Within r2SCAN meta-GGA, the hydrogen–fluorine complex (H_i–F_O) in monoclinic O2Zr (space group #14) (remark: at or just beyond a band edge in HSE06) is found to have a (0/2−) defect level above the top of the valence band of 4.52 eV.